Q: What does r²SCAN+U give for Fe2O(AsO4) in C2/c?
A: The magnetization M is 0.00 μ_B/atom.

Task: estimate the DFT-HSE06 result for Cs₂NaAgCl₆ in Fm3̄m.
Answer: magnetization M 0.00 μ_B/atom